DFT results

Pt2 S1 Se5 Ti1 (No. 156), V_Se[0] (site 2 of 5), 36-atom cell by r2SCAN+D3(BJ) → density of states within about 0.4 eV of the Fermi level 0.252 states/eV per atom